First-principles data

Within DFT (r2SCAN), Mn2NiSn (F-43m, cubic) is found to have an ε_misfit for the best simple lattice match to Co(0001) without symmetry breaking of 2.2 %.

Mn6NiSnZn (P3m1, trigonal) was studied in DFT (r2SCAN), where its ε_misfit for the best simple lattice match to Co(0001) without symmetry breaking equals 1.5 %.